With TASK, we obtain for an O vacancy near the interface of amorphous HfO2 on monolayer WSe2 (2.0 Å into the amorphous HfO2 from interface 2, at a site bonded to 3 Hf) (remark: one site in one model; the defect moves or rebonds away from this site; a lower structure may be missing; the same calculation in HSE06 missed its lab check) a CTL (+2/0) referenced to the VBM of single-layer WSe2 of 0.48 eV.